{"compound": "a-InGaZnO4 obtained at a quenching rate of 270 K ps⁻¹", "system": "In atom (bonded to 6 O; 3.77 Å from the defect) at interstitial H (charge -1; as H on metal; nearest metals Zn at 1.6 Å, Ga at 2.4 Å, Ga at 2.6 Å, Zn at 3.3 Å and Zn at 3.4 Å)", "method": "DFT (r2SCAN)", "remark": "not checked against measurements; a learned potential made the glass; usually not the lowest form at this charge; includes a lasting rearrangement of the glass; without the cell's charged background, about 0.2 eV higher per unit of positive charge; with the core hole its sign may differ", "initial-state In 1s binding-energy shift (relative to its element's mean in the defect-free film) [eV]": -0.22, "initial-state In 1s binding-energy shift (relative to the same atom without the defect) [eV]": -0.04}